formula & case & method & remark & result \\
\hline
amorphous Ga2O3 (a-Ga2O3) & Ga atom (neighbours O at 1.77, 1.84, 1.89 and 1.93 Å; nearest metal Ga at 3.11 Å; 2.41 Å from the defect) at interstitial H (charge +1; as a hydroxyl; nearest metals Ga at 2.4 Å, Ga at 2.5 Å, Ga at 2.7 Å, Ga at 3.0 Å and Ga at 3.5 Å) & r2SCAN meta-GGA & such values missed their lab check; a learned potential made the glass; includes a lasting rearrangement of the glass & ⁷¹Ga C_Q -23.9 MHz; EFG asymmetry parameter η 0.77 \\
low-density a-InGaZnO4 (ρ = 5.24 g/cm³) & Ga atom (bonded to 4 O; 3.56 Å from the defect) at interstitial H (charge +1; as a hydroxyl; nearest metals Ga at 2.4 Å, Ga at 2.6 Å, In at 2.8 Å, In at 3.1 Å and Zn at 3.3 Å) & r2SCAN meta-GGA & such values missed their lab check; a learned potential made the glass; includes a lasting rearrangement of the glass & ⁷¹Ga C_Q -6.5 MHz; EFG asymmetry parameter η 0.73 \\
a-InGaZnO (In:Ga:Zn = 1:3:2) & Ga atom (bonded to 4 O at 1.81 to 1.88 Å) (the 3rd highest in coupling of 3 such), non-defective cell, melt-quench realization 6 & HSE06 on r2SCAN geometries & such values missed their lab check; a learned potential made the glass & ⁷¹Ga C_Q 12.0 MHz \\
amorphous Ga-Zn oxide (Ga:Zn = 1:2) & Ga atom (bonded to 5 O; 2.73 Å from the defect) at interstitial H (charge +1; as a hydroxyl; nearest metals Ga at 2.4 Å, Zn at 2.5 Å, Zn at 2.5 Å, Zn at 2.7 Å and Zn at 2.7 Å) & r2SCAN meta-GGA & such values missed their lab check; a learned potential made the glass; includes a lasting rearrangement of the glass & ⁷¹Ga C_Q 16.9 MHz; EFG asymmetry parameter η 0.85 \\
amorphous In-Ga-Zn oxide (In:Ga:Zn = 3:2:1) & Ga atom (bonded to 5 O; to 4 O without the defect; 2.36 Å from the defect) at interstitial H (charge -1; as a hydroxyl; nearest metals Ga at 2.4 Å, Ga at 2.5 Å, Zn at 2.5 Å, In at 2.7 Å and In at 2.7 Å) & HSE06 on r2SCAN geometries & such values missed their lab check; a learned potential made the glass; it may ionize in a larger cell; metals trap two of the electrons, and in HSE06 such forms are almost never as stable as charge +1; the sign means little, as η is near 1 & ⁷¹Ga C_Q -30.2 MHz \\
amorphous GaZnO_x (Ga/Zn = 1/1) & Ga atom (bonded to 4 O; 3.69 Å from the defect) at an O vacancy holding one H (charge -1; as H on metal; the missing O was bonded to 2 Ga and 1 Zn; nearest metals Ga at 1.9 Å, Zn at 2.1 Å, Ga at 2.6 Å, Zn at 3.0 Å and Zn at 3.1 Å) & HSE06 on r2SCAN geometries & such values missed their lab check; a learned potential made the glass; metals trap two of the electrons & ⁷¹Ga C_Q -16.3 MHz \\
amorphous InGaO_x (In/Ga = 1/5) & Ga atom (bonded to 5 O; 3.56 Å from the defect) at an O vacancy (charge +2; the missing O was bonded to 3 Ga; nearest metals Ga at 1.6 Å, Ga at 2.4 Å, Ga at 3.1 Å, In at 3.3 Å and Ga at 3.6 Å) & HSE06 on r2SCAN geometries & such values missed their lab check; a learned potential made the glass; includes a lasting rearrangement of the glass & ⁷¹Ga C_Q -13.5 MHz \\
amorphous InGaO_x (In/Ga = 1/2) & Ga atom (bonded to 4 O and 1 H; to 5 O without the defect; 1.79 Å from the defect) at an O vacancy holding one H (charge -1; as H on metal; the missing O was bonded to 1 In and 3 Ga; nearest metals Ga at 1.4 Å, Ga at 2.0 Å, Ga at 2.3 Å, In at 3.1 Å and Ga at 3.3 Å) & LAK on r2SCAN geometries & such values missed their lab check; a learned potential made the glass; metals trap two of the electrons, and in HSE06 such forms are almost never as stable as charge +1 & ⁷¹Ga C_Q -12.8 MHz \\
amorphous GaZnO_x (Ga/Zn = 5/1) & Ga atom (bonded to 4 O; 4.00 Å from the defect) at an O vacancy (charge 0; the missing O was bonded to 2 Ga and 1 Zn; nearest metals Ga at 1.3 Å, Zn at 1.8 Å, Ga at 2.4 Å, Ga at 2.9 Å and Zn at 3.5 Å) & r2SCAN meta-GGA & such values missed their lab check; a learned potential made the glass & ⁷¹Ga C_Q 23.1 MHz; EFG asymmetry parameter η 0.29 \\
amorphous InGaO_x (In/Ga = 3/1) & Ga atom (bonded to 4 O at 1.81 to 1.86 Å) (the 3rd highest in coupling of 3 such), non-defective cell, melt-quench realization 7 & r2SCAN meta-GGA & such values missed their lab check; a learned potential made the glass & ⁷¹Ga C_Q -11.8 MHz; EFG asymmetry parameter η 0.41 \\
a-InGaZnO (In:Ga:Zn = 1:3:6) & Ga atom (bonded to 4 O at 1.81 to 1.90 Å), non-defective cell, melt-quench realization 5 & r2SCAN meta-GGA & such values missed their lab check; a learned potential made the glass & ⁷¹Ga C_Q -10.3 MHz; EFG asymmetry parameter η 0.28 \\
amorphous GaZnO_x (Ga/Zn = 2/1) & Ga atom (neighbours O at 1.88, 1.93, 1.96 and 2.00 Å; H at 1.72 and 1.91 Å; nearest metal Zn at 2.97 Å; 1.7 Å from the defect) at an O vacancy holding two H (charge 0; as two H on metals; the missing O was bonded to 2 Ga and 1 Zn; nearest metals Ga at 1.7 Å, Zn at 1.8 Å, Ga at 2.1 Å, Ga at 3.0 Å and Ga at 3.3 Å) & r2SCAN meta-GGA & such values missed their lab check; a learned potential made the glass & ⁷¹Ga C_Q -7.3 MHz; EFG asymmetry parameter η 0.46 \\